Calculated properties

Au3 In1 Pd1 in C2/c / optPBE-vdW / density of states within about 0.4 eV of the Fermi level 0.293 states/eV per atom